{"formula": "phosphorus-doped oxide (PSG) with 1 P per 8 Si (Si₃₂P₄O₇₄ cell)", "case": "one CO2 molecule, closest guest–host pair C···O at 2.42 Å, in one cell's bottleneck, bounded by a ring of 12 Si plus 12 O and centred 2.03 Å from the nearest atom of the glass without the guest", "xc": "transition-state theory on r2SCAN+rVV10", "remark": "not checked against measurements; the glass is a bond-switching model; uncertain by an order of magnitude or more; a real film may be far more permeable", "decimal logarithm of the permeability P (mol m⁻¹ s⁻¹ Pa⁻¹) of that simulation cell in the dilute-gas limit at 200 °C": -21.7, "decimal logarithm of the permeability P (mol m⁻¹ s⁻¹ Pa⁻¹) of that simulation cell in the dilute-gas limit at 400 °C": -19.9, "decimal logarithm of the permeability P (mol m⁻¹ s⁻¹ Pa⁻¹) of that simulation cell in the dilute-gas limit at 900 °C": -17.9}
{"formula": "borosilicate glass with four B to 15 Si (modelled as Si30B8O72)", "case": "one Ar atom, at one cell's bottleneck, in a ring of 8 Si, 3 B and 11 O atoms, centred 1.92 Å from the nearest atom of the undisturbed glass, closest contact Ar to O 2.67 Å", "xc": "r2SCAN+rVV10", "remark": "the glass is a bond-switching model", "hop length [angstrom]": 4.4, "largest net host-atom displacement for the hop across the barrier [angstrom]": 0.5, "ΔE‡ for that one hop from the shallower to the deeper site (coarser settings) [eV]": 0.47, "ETS − E(deeper site) for that single hop at coarser settings [eV]": 1.18}
{"formula": "gas-phase DEA reaction OsO₄ + e⁻ → OsO₃ + O⁻", "xc": "PBE0-D3(BJ)//ωB97X-D3(BJ)", "remark": "not checked against measurements", "reaction threshold energy from thermochemistry at 0 K [eV]": 3.11}
{"formula": "4H-SiC", "sg": "P63mc", "case": "interstitial Si, 4H polytype, charge 0, on the Si site with 4 C at 1.89 to 1.90 Å, atom: Si with 3 C at 1.78 to 1.97 Å and 4 Si at 2.15 to 2.40 Å, part of the defect", "xc": "HSE06 ΔSCF on r2SCAN geometries", "remark": "such values missed their lab check; the frozen core may make Si's shifts 10 to 20% too large", "Si 2p XPS chemical shift vs. the mean of all silicon sites in the defect-free crystal [eV]": -0.95}
{"formula": "RhSi", "sg": "P213", "case": "interstitial Si", "xc": "r2SCAN + transition-state theory with r2SCAN vibrations", "remark": "this method missed its lab check on diffusion in compounds; its lowest form is Si on Rh's site plus Rh interstitial", "base-10 logarithm of the defect diffusivity in cm²/s at 300 °C": -7.4}
{"formula": "first transition state in the aqueous oxidation of the Ge-Ge bond of GeH(SiH3)2-GeH3 (a cluster model of SiGe) by HO2⁻", "case": "3 further explicit waters, etchant at 1 mol/L, multistep oxidation; at this point: Ge-O forms and Ge-Ge breaks", "xc": "B3LYP-D4/C-PCM", "r(Ge–Ge_leaving) [angstrom]": 3.734, "magnitude of the imaginary frequency ν‡ [cm-1]": 33}
{"formula": "Ir-site vacancy at the Ir/Si-terminated surface of the MnP-type IrSi(010) slab", "case": "surface reconstruction not considered", "xc": "RPBE + transition-state theory with r2SCAN vibrations", "remark": "the same calculation in r2SCAN missed its lab check on pure metals' adatoms; the perfect crystal would probably distort at 0 K; a lower path may exist; this ideal face wouldn't be stable in equilibrium; the crystal distorts easily, so it may depend on the cell", "log₁₀(D⊥ / cm² s⁻¹) of the defect at 300 °C, perpendicular to [100]": -22.5}
{"formula": "monoclinic hafnium oxide", "case": "Niᵢ, +3 charge state, S = 1/2, symmetry close to C1", "xc": "hybrid DFT (HSE06)", "total spin-up minus spin-down population of the Hf atoms [electrons]": 0.00, "total spin-up minus spin-down population of the Ni atoms [electrons]": 0.96, "total spin-up minus spin-down population of the O atoms [electrons]": 0.04}
{"formula": "reaction Co(acac)* → Co* + acac* on Si-terminated CoSi2(111)", "case": "acac: acetylacetonate", "xc": "rev-vdW-DF2", "remark": "the barrier may be too low, as DFT didn't follow the whole path", "stretched Co-O bond length in the TS geometry (bond breaking) [angstrom]": 3.10, "magnitude of the imaginary frequency at the transition state in the rigid-slab approximation [cm-1]": 19, "transition-state net Bader charge of the adsorbate [e]": -0.99, "ZPE correction to the forward barrier [eV]": -0.03}
{"formula": "rhodium", "sg": "Fm3̄m", "case": "exchange of a solute Co atom with a neighboring Rh vacancy, jump vector (0, 0.5, 0.5) in fractional coordinates, jump length 2.69 Å", "xc": "PBEsol + a wind-force scattering model", "remark": "the same calculation in r2SCAN missed its lab check; its sign is often wrong in transition metals", "K (= Z*w·ρ, j ∥ jump direction, negative along the electron flow) [uOhm cm]": 45}
{"formula": "gas-phase TiCl₂Br fragmenting into TiCl₂ and atomic bromine", "xc": "CCSD(T)//ωB97X-D3(BJ)", "remark": "not checked against measurements", "BDE at 0 K [eV]": 3.88}
{"formula": "otherwise H-passivated Si(110) surface", "case": "reaction AlCl3(g) → AlCl2* + Cl* (dissociative adsorption) at two bonded surface atoms (bare Si and bare Si), 1.25 nm² slab cell", "xc": "r2SCAN+rVV10", "remark": "the saddle covers only a later part of the step", "transition-state interatomic distance of the Al–Si bond made in the reaction [angstrom]": 2.43, "transition-state interatomic distance of the Cl–Si bond made in the reaction [angstrom]": 2.13, "transition-state interatomic distance of the Al–Cl bond broken in the reaction [angstrom]": 3.16, "lower-bound estimate of the transition structure's imaginary frequency [cm-1]": 40}